Simulation summary

LaGe$_4$C$_4$ [P$\bar{6}$m2]
functional: PBEsol+D3(BJ)
density of states within about 0.2 eV of the Fermi level: 0.379 states/eV per atom

FeCu2Au [R-3m], on the lattice of FePd2Au
functional: vdW-DF-cx
density of states within about 0.2 eV of the Fermi level: 0.647 states/eV per atom
mean Fermi velocity: 4.488 10⁵ m/s
spin polarisation near the Fermi level: -51.85 %
largest spin moment on one atom: 2.828 μB

B2 RuV, -1.2% [111] uniaxial strain
functional: SCAN
density of states within about 0.2 eV of the Fermi level: 1.489 states/eV per atom
mean Fermi velocity: 3.284 10⁵ m/s
energy relative to the unstrained cell: 0.986 meV/atom
uniaxial stress, positive in tension: -2.629 GPa

Cu3HgTe4 [P-43m]
functional: MVS
density of states within about 0.2 eV of the Fermi level: 0.591 states/eV per atom

BaAuGe3 [I4mm]
functional: SOGGA11
density of states within about 0.2 eV of the Fermi level: 0.240 states/eV per atom

Ge2TeSe6 [C2/m], +1.6% biaxial strain in the (010) plane
functional: DFT (LDA)
density of states within about 0.2 eV of the Fermi level: 0.188 states/eV per atom

silver copper chromium telluride Ag$_2$Cu$_2$CrTe$_4$ [C2/m]
functional: DFT-r2SCAN
density of states within about 0.2 eV of the Fermi level: 0.370 states/eV per atom
spin polarisation near the Fermi level: 13.84 %
largest spin moment on one atom: 3.464 μB

intermetallic TiNi$_2$Al$_5$ [Cm]
functional: HSE12s
density of states within about 0.2 eV of the Fermi level: 0.297 states/eV per atom

intermetallic Ba$_4$Ga [I4/m]
functional: DFT-PBEsol
density of states within about 0.2 eV of the Fermi level: 0.908 states/eV per atom
shear modulus (Hill average): 8.12 GPa
Young's modulus (Hill average): 20.02 GPa
elastic constant C11: 17.28 GPa
elastic constant C12: 9.60 GPa
elastic constant C13: 6.95 GPa

intermetallic VIr$_4$Pd$_3$ [I4/mmm]
functional: DFT (LDA)
density of states within about 0.2 eV of the Fermi level: 0.919 states/eV per atom

MgPb$_2$NSb [P4/mmm]
functional: PBEsol+SOC
density of states within about 0.2 eV of the Fermi level: 0.353 states/eV per atom

Mo$_2$Zr$_3$C$_2$N$_3$ [R3m], 5 GPa
functional: DFT (LDA)
density of states within about 0.2 eV of the Fermi level: 0.447 states/eV per atom

intermetallic WMo$_2$Co$_2$ [I4mm]
functional: v2-sregTM
density of states within about 0.2 eV of the Fermi level: 0.547 states/eV per atom
spin polarisation near the Fermi level: -46.37 %
largest spin moment on one atom: 1.098 μB

Ti2SnSe6 [P-31m], at 2 GPa
functional: r2SCAN+D3(BJ)
density of states within about 0.2 eV of the Fermi level: 0.220 states/eV per atom

intermetallic SrNiCoSn$_2$ [P4/nmm], in the SrNiIrSn$_2$ lattice
functional: DFT-PBEsol
density of states within about 0.2 eV of the Fermi level: 0.912 states/eV per atom

intermetallic NiCu$_3$ [Pmm2]
functional: OFR2
density of states within about 0.2 eV of the Fermi level: 0.577 states/eV per atom
mean Fermi velocity: 4.431 10⁵ m/s

intermetallic NbPd$_2$ [Immm], +3% [100] uniaxial strain
functional: DFT-PBEsol
density of states within about 0.2 eV of the Fermi level: 0.622 states/eV per atom
mean Fermi velocity: 5.026 10⁵ m/s
energy relative to the unstrained cell: 6.793 meV/atom
uniaxial stress, positive in tension: 4.150 GPa

delafossite PdCoO2 [R-3m]
functional: optB86b-vdW
density of states within about 0.2 eV of the Fermi level: 0.167 states/eV per atom
mean Fermi velocity: 5.132 10⁵ m/s

In2BiSe [R-3m]
functional: DFT (LDA)
remark: doubtful
density of states within about 0.2 eV of the Fermi level: 0.375 states/eV per atom

alpha-Ti, +0.5% (11$\bar{2}$0) biaxial strain
functional: LAK
density of states within about 0.2 eV of the Fermi level: 0.825 states/eV per atom
mean Fermi velocity: 3.234 10⁵ m/s

intermetallic LaPt$_4$Ag [F$\bar{4}$3m]
functional: SCAN
density of states within about 0.2 eV of the Fermi level: 0.688 states/eV per atom

intermetallic Mg$_3$La$_4$Sn [R$\bar{3}$m], in the Mg$_3$Y$_4$Sn lattice
functional: DFT-r2SCAN
density of states within about 0.2 eV of the Fermi level: 0.797 states/eV per atom

C11b AlCr$_2$ [I4/mmm]
functional: DFT-r2SCAN
density of states within about 0.2 eV of the Fermi level: 0.780 states/eV per atom
mean Fermi velocity: 3.023 10⁵ m/s

Ru2RhCo4Ni [P4/mmm]
functional: DFT-PBEsol
density of states within about 0.2 eV of the Fermi level: 1.522 states/eV per atom
spin polarisation near the Fermi level: -12.24 %
largest spin moment on one atom: 0.716 μB
orbital moment of the most magnetic element: 0.033 μB
shear modulus (Hill average): 146.7 GPa
Young's modulus (Hill average): 369.5 GPa